| Compound | Symmetry | Case | Functional | Remark | Result |
|---|---|---|---|---|---|
| V$_3$Te$_2$ | Fmmm | - | rev-vdW-DF2 | doubtful: it relaxed to a cell whose proportions differ from the given one's by over 8% | DOS within ~0.4 eV of E$_F$ 0.732 states/eV per atom |
| Pd$_6$AuAg | P4/mmm | - | DFT (PBEsol) | - | DOS within ~0.4 eV of E$_F$ 1.180 states/eV per atom |
| PdNiSb | F$\bar{4}$3m | - | HISS | - | DOS within ~0.4 eV of E$_F$ 0.418 states/eV per atom |
| Sc5Pd4Si6 | Immm | Ag substituting for Pd, 8.33% Ag | HSE06 hybrid DFT | - | DOS within ~0.4 eV of E$_F$ 0.217 states/eV per atom |
| Ti$_2$IrCo$_2$NiAl$_2$ | P$\bar{4}$m2 | - | N12 | doubtful: the average over energy may be far from the value at the Fermi level itself, and can even change the other way | DOS within ~0.4 eV of E$_F$ 0.647 states/eV per atom |
| RhCo$_3$ | P6$_3$/mmc | iridium atom occupying a cobalt lattice site, 1 in every 18 substituted | optB88-vdW | - | DOS within ~0.4 eV of E$_F$ 1.274 states/eV per atom; near-E$_F$ spin polarization -4.99 %; net spin magnetisation per cell 29.5 μB; largest atomic spin magnetic moment 1.619 μB |
| HfWTi$_2$O$_8$ | Cmmm | neutral oxygen-site vacancy (next to 2 Ti and 1 W), 24-atom supercell | r2SCAN meta-GGA | - | DOS within ~0.4 eV of E$_F$ 0.395 states/eV per atom |
| cobalt distannide (CoSn$_2$) | I4/mcm | chromium atom occupying a cobalt lattice site, 1 in every 8 substituted | r2SCAN meta-GGA | doubtful: the cells may be in different spin or electronic states, so their differences needn't come from the stated change | DOS within ~0.4 eV of E$_F$ 0.462 states/eV per atom |
| orthorhombic ruthenium diboride | - | gallium atom occupying a boron lattice site, Ga doping level: 12.5% | revTPSS | - | DOS within ~0.4 eV of E$_F$ 0.268 states/eV per atom |
| MgZn2-type HfMn$_2$ | - | - | DFT (PBEsol) | - | DOS within ~0.4 eV of E$_F$ 1.264 states/eV per atom; near-E$_F$ spin polarization 10.60 %; largest atomic spin magnetic moment 0.683 μB |
| Au$_5$InGe | P4/mmm | neutral indium-site vacancy, 28-atom supercell | DFT (PBEsol) | - | DOS within ~0.4 eV of E$_F$ 0.355 states/eV per atom |
| ScZn2Ga2 | I4/mmm | - | GAM | - | DOS within ~0.4 eV of E$_F$ 0.286 states/eV per atom |
| MgScZnIn | F-43m | - | r2SCAN meta-GGA | - | DOS within ~0.4 eV of E$_F$ 0.378 states/eV per atom |
| Mg$_2$Rh$_5$AlB$_2$ | P4/mbm | nickel atom occupying a rhodium lattice site (4-fold site), Ni doping level: 10% | HSE03 | - | DOS within ~0.4 eV of E$_F$ 0.215 states/eV per atom |
| CoAuSn$_6$ | R$\bar{3}$ | nickel atom occupying a cobalt lattice site, 1 in every 4 substituted | HISS | - | DOS within ~0.4 eV of E$_F$ 0.307 states/eV per atom |
| La$_3$RhAl$_3$Sn$_2$ | P31m | germanium atom occupying a tin lattice site, 1 in every 6 substituted | r2SCAN meta-GGA | - | DOS within ~0.4 eV of E$_F$ 0.426 states/eV per atom |
| Zr4PtGa3 | Pmm2 | - | r2SCAN meta-GGA | - | DOS within ~0.4 eV of E$_F$ 0.625 states/eV per atom |
| ZrCo$_3$Si$_2$ | C2/m | neutral hydrogen interstitial, 36-atom supercell | DFT (PBEsol) | - | DOS within ~0.4 eV of E$_F$ 0.683 states/eV per atom |
| CaFe$_2$Si$_2$ | I4/mmm | neutral silicon-site vacancy, 25-atom supercell | DFT (PBEsol) | - | DOS within ~0.4 eV of E$_F$ 0.841 states/eV per atom; near-E$_F$ spin polarization -11.96 %; net spin magnetisation per cell 5.582 μB; largest atomic spin magnetic moment 1.663 μB |
| FeNi$_5$Pt | Imm2 | - | r2SCAN meta-GGA | - | DOS within ~0.4 eV of E$_F$ 0.963 states/eV per atom; near-E$_F$ spin polarization -68.76 %; largest atomic spin magnetic moment 3.070 μB |
| ordered Hf$_{0.25}$Zr$_{0.75}$TiAs | Amm2 | - | DFT (PBEsol) | - | DOS within ~0.4 eV of E$_F$ 0.588 states/eV per atom; G$_{VRH}$ 76.72 GPa; E$_{Hill}$ 196.7 GPa; highest zone-center phonon frequency of the computed cell 355.5 1/cm; E$_{mix}$ (ref. ZrTiAs and HfTiAs, both I4/mmm) 0.359 meV/atom; Poisson's ratio (Voigt–Reuss–Hill average) 0.282 |
| La$_2$Pd$_3$InSi$_4$ | P$\bar{4}$m2 | neutral silicon-site vacancy (site 3 of 3), 30-atom supercell | r2SCAN meta-GGA | - | DOS within ~0.4 eV of E$_F$ 0.370 states/eV per atom |
| Ni3Sn-type Ti$_3$In | - | arsenic atom occupying an indium lattice site, As doping level: 25% | DFT-LDA | - | DOS within ~0.4 eV of E$_F$ 1.211 states/eV per atom |
| Hf$_2$TiMoN$_2$ | Amm2 | sulfur atom occupying a nitrogen lattice site (next to 4 Hf, 1 Mo and 1 Ti), 1 in every 8 substituted | HSE06 hybrid DFT | - | DOS within ~0.4 eV of E$_F$ 0.401 states/eV per atom |